When Lu3 Si1 (Pm-3m) is calculated with r2SCAN, the DOS within ~0.4 eV of EF is 1.003 states/eV per atom.
When Co6 Ge6 U1 (P6/mmm) (+2.4% [11-20] uniaxial strain) is calculated with r2SCAN, the DOS within ~0.4 eV of EF is 0.820 states/eV per atom, the spin polarisation in the vicinity of the Fermi level is -12.30 % and the highest spin moment of any atom is 1.737 Bohr magnetons.
When B6 Ir21 Sn2 (Fm-3m) is calculated with r2SCAN, the DOS within ~0.4 eV of EF is 0.632 states/eV per atom.
When Ga1 Sb1 (Pa-3) is calculated with r2SCAN, the DOS within ~0.4 eV of EF is 0.135 states/eV per atom, the Hill shear modulus is 35.48 GPa, the Young's modulus E in the Hill approximation is 86.71 GPa, the C11 is 96.78 GPa, the C12 is 29.58 GPa and the C44 is 36.79 GPa. As measured, Ga1 Sb1 (F-43m) has a shear modulus of 34 GPa (polycrystal, 298 K) and a Young's modulus of 85 GPa (polycrystal, 298 K).
When Al1 Co2 Si1 (Fm-3m) (spin-paired calculation) is calculated with OFR2, the DOS within ~0.4 eV of EF is 0.771 states/eV per atom and the total energy with respect to the ferromagnetically initialised solution is 88.04 meV per Co atom.
We ran PBEsol on Ni1 Pt5 (P4/mmm) (magnetic moments reversed on every other (110) plane) and found that its DOS within ~0.4 eV of EF is 1.563 states/eV per atom.
When spinel CuCr2Se4 is calculated with PBEsol, the DOS within ~0.4 eV of EF is 0.347 states/eV per atom, the spin polarisation in the vicinity of the Fermi level is 66.92 % and the highest spin moment of any atom is 2.758 Bohr magnetons. In the lab, it shows an ordered moment of 2.3179 μB (spinel, for Cr, 298 K, B site).
We ran PBEsol on Al1 Co1 Mn1 Rh1 (F-43m) and found that its DOS within ~0.4 eV of EF is 0.603 states/eV per atom, its spin polarisation in the vicinity of the Fermi level is 74.16 % and its highest spin moment of any atom is 3.000 Bohr magnetons.
When Cr2 N4 Nb1 W4 Zr1 (I4mm) (+2.4% [001] uniaxial strain) is calculated with r2SCAN+rVV10, the DOS within ~0.4 eV of EF is 0.363 states/eV per atom.
When Al3 N2 Sc9 (P-3m1) (at 4 GPa) is calculated with HSE06 (remark: doubtful: the average over energy may be far from the value at the Fermi level itself, and can even change the other way), the DOS within ~0.4 eV of EF is 0.623 states/eV per atom.
When Ag2 Mn1 Sb2 Se6 (C2/m) is calculated with LDA, the DOS within ~0.4 eV of EF is 0.394 states/eV per atom, the spin polarisation in the vicinity of the Fermi level is 41.48 % and the highest spin moment of any atom is 3.644 Bohr magnetons.
We ran PBEsol on Co2 Cu1 Mo4 Ni1 (Pmm2) and found that its DOS within ~0.4 eV of EF is 0.833 states/eV per atom.
We ran PBEsol on Hf3ZrSb2As2 (P-3m1) (P-3m1 order with 20% unlike pairs) and found that its DOS within ~0.4 eV of EF is 0.269 states/eV per atom and its total-energy difference E − E(ordered P3m1) is 0.025 meV per atom.
When C6 Hf2 Nb7 (P1) is calculated with OFR2, the DOS within ~0.4 eV of EF is 0.330 states/eV per atom.
We ran r2SCAN on Bi2 Se3 Sn3 Te3 (C2/m) and found that its DOS within ~0.4 eV of EF is 0.274 states/eV per atom.
When Nb1 S2 Se2 W1 (Pm) ((001) biaxial strain, ε = +0.8%) is calculated with r2SCAN+D3(BJ), the DOS within ~0.4 eV of EF is 0.344 states/eV per atom, the elastic strain energy is 1.803 meV per atom and the mean biaxial stress (tension positive) is 1.934 GPa.
We ran LDA on In3TeSeS2 (P-1) (P-1 order with 60% unlike pairs) and found that its DOS within ~0.4 eV of EF is 0.224 states/eV per atom.
When Cu2 Mn1 Zn1 (P4/mmm) is calculated with HSE12s, the DOS within ~0.4 eV of EF is 0.252 states/eV per atom and the highest spin moment of any atom is 4.378 Bohr magnetons.
When Mo1 Nb2 Ta8 W1 (I4/mmm) is calculated with r2SCAN, the DOS within ~0.4 eV of EF is 1.105 states/eV per atom.
When S1 Se7 Ta1 W3 (P3m1) (-0.5% [11-20] uniaxial strain) is calculated with HSE06+D3(BJ), the DOS within ~0.4 eV of EF is 0.144 states/eV per atom.
When Rh1 Ti4 Zn1 (P4/nmm) (at 16 GPa) is calculated with WC, the DOS within ~0.4 eV of EF is 0.692 states/eV per atom.
When Au8 In1 Zn2 (C2/m) is calculated with r2SCAN, the DOS within ~0.4 eV of EF is 0.265 states/eV per atom.
We ran MVS on CuAl2O4 spinel (-0.5% [001] uniaxial strain) and found that its DOS within ~0.4 eV of EF is 0.415 states/eV per atom, its spin polarisation in the vicinity of the Fermi level is -99.56 % and its highest spin moment of any atom is 0.672 Bohr magnetons.
We ran LDA on ReWZr2S8 (P3m1) and found that its DOS within ~0.4 eV of EF is 0.341 states/eV per atom.
When IrRh3Al12 (Imm2) (+3.6% shear strain between [100] and [001]) is calculated with SCAN, the DOS within ~0.4 eV of EF is 0.214 states/eV per atom.
When Ir1 Ni2 Pt1 Sc2 (C2/c) is calculated with BEEF-vdW, the DOS within ~0.4 eV of EF is 0.866 states/eV per atom.
We ran SOGGA on Lu6 Se5 (C2/m) ((001) biaxial strain, ε∥ = +1.6%, ε⊥ = 0) and found that its DOS within ~0.4 eV of EF is 0.571 states/eV per atom.
We ran PBEsol on B4 Co1 Fe2 Ni1 (Pm) (Amm2 configuration) (remark: doubtful: it relaxed to a cell whose proportions differ from the given one's by over 8%) and found that its DOS within ~0.4 eV of EF is 0.496 states/eV per atom, its spin polarisation in the vicinity of the Fermi level is -12.11 % and its highest spin moment of any atom is 0.707 Bohr magnetons.
We ran r2SCAN on Hf1 O8 Ta2 V1 (C222) (at 9 GPa) and found that its DOS within ~0.4 eV of EF is 0.254 states/eV per atom, its spin polarisation in the vicinity of the Fermi level is 80.28 % and its highest spin moment of any atom is 2.324 Bohr magnetons.
When B3 Ga4 N6 Sb1 (R3m) is calculated with r2SCAN, the DOS within ~0.4 eV of EF is 0.085 states/eV per atom.
When In3 Ni1 Sc4 (P4/mmm) (magnetic moments reversed on every other (110) plane) is calculated with r2SCAN, the DOS within ~0.4 eV of EF is 0.684 states/eV per atom, the highest spin moment of any atom is 0.000 Bohr magnetons and the relative energy E_rel (FM-initialized state taken as zero) is 91.16 meV per Ni atom.
We ran AM05 on Cu2 Ge1 S4 Zn1 (Ama2) ((100) biaxial strain, ε∥ = +1.5%, ε⊥ = 0) and found that its DOS within ~0.4 eV of EF is 0.320 states/eV per atom.